DFT results

surface reaction AlH3Cl(ads) + RuCl3(ads) → RuHCl3(ads) + AlH2Cl(ads) on Ru(0001) by r²SCAN+rVV10//rev-vdW-DF2 (remark: this method puts whole depositions too far uphill) -> reaction energy E_rxn, non-interacting separate adsorbates -0.29 eV
the reaction N2H4* → NH2NH* + H* on Mo(110) precovered with 2.7 CH2CHCH2 per nm², 1.12 nm² cell by rev-vdW-DF2 (remark: not checked against measurements) -> reaction energy E_rxn, non-interacting separate adsorbates -1.46 eV